At the r2SCAN+SOC level, TiTaMo4 (space group Cmmm) shows a calculated bandgap energy of 0.00 eV.

At the PBEsol+D3(BJ) level, Ca3Zn (space group Pm-3m) (using the Ca3Mg cell parameters) shows a calculated bandgap energy of 0.00 eV.

At the N12 level, CsRbPdH4 (space group Pmmm) shows a calculated bandgap energy of 1.89 eV.

At the MS-PBEl level, Zn3AsI3 (space group Pm) shows a calculated bandgap energy of 1.74 eV.